Simulation summary

[PBE+D3(BJ)] YLiF2I2 in R3m, rhombohedral: density = 4.271 g/cc, nearest-neighbor distance averaged over all atoms = 2.460 Å, lattice parameter a = 4.125 Å, avg. NN distance at the Li site (6 neighbors) = 2.830 Å
[GFN1-xTB (tight binding)] Ge3Si2C in Imm2, orthorhombic: density of states within about 0.2 eV of the Fermi energy = 0.028 states/eV per atom
[GGA-PBEsol] Al2Co2Ti3 in C2/m, monoclinic, (001) plane strained biaxially by +1.5%: maximum first-shell bond length around aluminum = 3.254 Å, relative change in the (001) interplanar spacing = -1.653 %
[MACE-MPA-0 (machine-learned potential)] PdRuGe in P4/nmm, tetragonal: mean atomic volume = 15.4 A^3/atom
[r2SCAN meta-GGA] Al4GaPAs4 in R3m, rhombohedral, (0001) plane strained biaxially by +2%: strain-induced change in total energy = 9.617 meV/atom, mean biaxial stress (tension positive) = 3.330 GPa
[r²SCAN+D4] Zn3CdS4 in P3m1, trigonal, (10-10) plane strained biaxially by -0.75%: strain-induced change in total energy = 0.915 meV/atom, mean biaxial stress (tension positive) = -0.954 GPa
[GGA-PBEsol] As2O3 in P4_2/mcm, tetragonal (remark: doubtful): density of states within about 0.2 eV of the Fermi energy = 0.140 states/eV per atom
[PET-OMat-S (machine-learned potential)] YScN2 in P4/mmm, tetragonal: mean atomic volume = 13.2 A^3/atom
[MACE-MPA-0 (machine-learned potential)] Sc3In2N5 in C2/m, monoclinic: mean atomic volume = 12.0 A^3/atom
[GGA-PBE] AlGaN2 in P3m1, trigonal: calculated VBM–CBM gap = 2.83 eV
[PET-OMAD-S (machine-learned potential)] Ga2PAs in P-4m2, tetragonal, with the lattice vectors of In2PAs: isotropic shear modulus μ (Hill approximation) = 31.87 GPa, E_VRH = 65.11 GPa, C11 = 65.93 GPa, C12 = -3.41 GPa, C13 = 4.68 GPa, C33 = 60.29 GPa
[PBE+D3(BJ)] La2Cl3I3 in Amm2, orthorhombic: mean atomic volume = 31.4 A^3/atom